First-principles data

Formula & Case & Theory & Remark & Result \\
\hline
amorphous In-Ga-Zn-O (In:Ga:Zn = 5:1:6) & O atom (bonded to 1 In and 3 Zn at 2.00 to 2.10 Å), undefected host, quenched structure no. 1 & LAK on r2SCAN geometries & such values missed their lab check; a learned potential made the glass & NQCC C_Q for ¹⁷O 2.62 MHz \\
amorphous InGaZnO4 & O atom (bonded to 3 In and 1 Ga; 3.72 Å from the defect) at interstitial H (charge -1; as a hydroxyl; nearest metals In at 2.4 Å, Zn at 2.5 Å, Ga at 2.6 Å, Zn at 2.9 Å and In at 3.0 Å) & HSE06 on r2SCAN geometries & such values missed their lab check; a learned potential made the glass; the structure isn't a minimum in HSE06; it may ionize in a larger cell; metals trap two of the electrons, and in HSE06 such forms are almost never as stable as charge +1 & NQCC C_Q for ¹⁷O -4.35 MHz \\
amorphous In-Ga-Zn oxide (In:Ga:Zn = 1:3:6) & O atom (bonded to 1 Ga and 3 Zn; 3.61 Å from the defect) at an O vacancy holding one H (charge -1; as H on metal; the missing O was bonded to 1 Ga and 2 Zn; nearest metals Ga at 1.5 Å, Zn at 1.7 Å, Zn at 1.8 Å, Zn at 2.7 Å and Ga at 3.3 Å) & HSE06 on r2SCAN geometries & such values missed their lab check; a learned potential made the glass; metals trap two of the electrons, and in HSE06 such forms are almost never as stable as charge +1; the sign means little, as η is near 1 & NQCC C_Q for ¹⁷O 1.38 MHz \\
a-InGaO (In:Ga = 1:2) & O atom (bonded to 1 In and 2 Ga; 3.78 Å from the defect) at an O vacancy holding one H (charge +1; as H on metal; the missing O was bonded to 1 In and 3 Ga; nearest metals Ga at 2.1 Å, Ga at 2.1 Å, In at 2.2 Å, Ga at 2.4 Å and Ga at 3.2 Å) & r²SCAN & such values missed their lab check; a learned potential made the glass & NQCC C_Q for ¹⁷O 3.12 MHz; quadrupolar asymmetry 0.38 \\
amorphous In-Zn oxide (In:Zn = 1:1) & O atom (bonded to 1 In and 3 Zn; 3.16 Å from the defect) at an O vacancy (charge +2; the missing O was bonded to 3 In and 1 Zn; nearest metals Zn at 2.1 Å, In at 2.2 Å, In at 2.5 Å, In at 2.7 Å and Zn at 3.4 Å) & LAK on r2SCAN geometries & such values missed their lab check; a learned potential made the glass; the sign means little, as η is near 1 & NQCC C_Q for ¹⁷O 3.82 MHz \\
a-GaZnO (Ga:Zn = 1:5) & O atom (bonded to 1 Ga and 3 Zn; 3.48 Å from the defect) at an O vacancy holding two H (charge +2; as one H on metal and a hydroxyl; the missing O was bonded to 2 Ga and 1 Zn; nearest metals Ga at 1.4 Å, Zn at 1.9 Å, Ga at 2.3 Å, Zn at 3.6 Å and Zn at 3.6 Å) & r²SCAN & such values missed their lab check; a learned potential made the glass; includes a lasting rearrangement of the glass & NQCC C_Q for ¹⁷O -3.48 MHz; quadrupolar asymmetry 0.47 \\
a-InZnO (In:Zn = 1:5) & O atom (bonded to 1 In and 3 Zn; 2.82 Å from the defect) at an O vacancy holding one H (charge -1; as H on metal; the missing O was bonded to 4 Zn; nearest metals Zn at 1.8 Å, Zn at 1.9 Å, Zn at 2.4 Å, Zn at 2.6 Å and Zn at 3.2 Å) & LAK on r2SCAN geometries & such values missed their lab check; a learned potential made the glass; it may ionize in a larger cell; metals trap two of the electrons, and in HSE06 such forms are almost never as stable as charge +1 & NQCC C_Q for ¹⁷O -1.53 MHz \\
amorphous In-Ga-Zn oxide (In:Ga:Zn = 1:1:2) & O atom (bonded to 1 In and 2 Zn; 2.71 Å from the defect) at an O vacancy holding two H (charge +2; as one H on metal and a hydroxyl; the missing O was bonded to 2 In and 2 Zn; nearest metals Zn at 1.8 Å, In at 2.1 Å, In at 2.4 Å, Zn at 3.0 Å and Ga at 3.4 Å) & HSE06 on r2SCAN geometries & such values missed their lab check; a learned potential made the glass & NQCC C_Q for ¹⁷O 4.86 MHz \\
a-InGaO (In:Ga = 3:1) & O atom (bonded to 3 In and 1 Ga at 1.81 to 2.52 Å), undefected host, quenched structure no. 2 & r²SCAN & such values missed their lab check; a learned potential made the glass & NQCC C_Q for ¹⁷O -3.03 MHz; quadrupolar asymmetry 0.41 \\
amorphous In-Ga-Zn-O (In:Ga:Zn = 2:3:1) & O atom (bonded to 2 In and 1 Ga; 3.60 Å from the defect) at an O vacancy (charge 0; the missing O was bonded to 1 In and 2 Ga; nearest metals Ga at 1.5 Å, Ga at 1.5 Å, In at 2.3 Å, Ga at 2.7 Å and Ga at 3.5 Å) & HSE06 on r2SCAN geometries & such values missed their lab check; a learned potential made the glass & NQCC C_Q for ¹⁷O 5.62 MHz \\
amorphous In-Ga-Zn oxide (In:Ga:Zn = 2:1:1) & O atom (bonded to 1 In, 1 Ga and 1 Zn; 3.16 Å from the defect) at interstitial H (charge -1; as H on metal; nearest metals In at 1.9 Å, In at 1.9 Å, In at 2.9 Å, Zn at 3.3 Å and Ga at 3.4 Å) & HSE06 on r2SCAN geometries & such values missed their lab check; a learned potential made the glass; usually not the lowest form at this charge & NQCC C_Q for ¹⁷O 5.02 MHz \\
amorphous In-Ga-Zn oxide (In:Ga:Zn = 3:1:2) & O atom (bonded to 1 In and 2 Zn; 3.24 Å from the defect) at interstitial H (charge -1; as H on metal; nearest metals Zn at 1.8 Å, In at 1.9 Å, In at 2.8 Å, Zn at 3.1 Å and Ga at 3.3 Å) & HSE06 on r2SCAN geometries & such values missed their lab check; a learned potential made the glass; usually not the lowest form at this charge & NQCC C_Q for ¹⁷O 4.22 MHz \\
amorphous In-Ga-Zn-O (In:Ga:Zn = 5:1:3) & O atom (bonded to 4 In; 2.54 Å from the defect) at an O vacancy (charge +2; the missing O was bonded to 3 In and 1 Zn; nearest metals In at 2.3 Å, In at 2.3 Å, Zn at 2.6 Å, In at 2.6 Å and In at 3.7 Å) & HSE06 on r2SCAN geometries & such values missed their lab check; a learned potential made the glass & NQCC C_Q for ¹⁷O 2.92 MHz \\
amorphous In-Ga-Zn-O (In:Ga:Zn = 4:2:3) & O atom (bonded to 1 In, 2 Ga and 1 Zn at 1.84 to 2.36 Å), undefected host, quenched structure no. 1 & HSE06 on r2SCAN geometries & such values missed their lab check; a learned potential made the glass; the sign means little, as η is near 1 & NQCC C_Q for ¹⁷O 3.58 MHz \\
amorphous In-Ga-Zn-O (In:Ga:Zn = 1:1:4) & O atom (bonded to 1 In and 2 Ga at 1.82 to 2.25 Å), undefected host, quenched structure no. 2 & r2SCAN with semicore states & such values missed their lab check; a learned potential made the glass & NQCC C_Q for ¹⁷O 5.39 MHz \\
amorphous Ga-Zn oxide (Ga:Zn = 5:1) & O atom (bonded to 2 Ga and 1 Zn; 3.78 Å from the defect) at interstitial H (charge -1; as a hydroxyl; nearest metals Zn at 2.4 Å, Ga at 2.4 Å, Ga at 2.9 Å, Ga at 3.1 Å and Ga at 3.6 Å) & HSE06 on r2SCAN geometries & such values missed their lab check; a learned potential made the glass; metals trap two of the electrons, and in HSE06 such forms are almost never as stable as charge +1; includes a lasting rearrangement of the glass; the sign means little, as η is near 1 & NQCC C_Q for ¹⁷O 5.19 MHz \\